Calculated properties

| Formula | Case | Method | Result |
|---|---|---|---|
| aqueous [Ru(C7H3NO4)(H2O)3]⁺ | distorted octahedral, doublet, ligand bound by 2 carboxyl O and 1 ring N; ligand, in any protonation state: dipicolinate | ωB97M-V/SMD//B3LYP-D4 with no outer waters | Wiberg bond order of the Ru–N(ring) bond 0.53; Ru–O(carboxy) WBI 0.47; minimum Ru–water Wiberg bond order 0.28; largest Ru–water Wiberg bond order 0.35 |
| aqueous species Ru(C3H4N2)(OH)(H2O)4²⁺ | octahedral, doublet, ligand bound by 1 ring N, protonated at ring N; ligand, in any protonation state: imidazole | ωB97M-V/SMD//B3LYP-D4 with no outer waters | Wiberg bond order of the Ru–N(ring) bond 0.48; Wiberg index W_Ru–OH 0.80; minimum Ru–water Wiberg bond order 0.25; largest Ru–water Wiberg bond order 0.36 |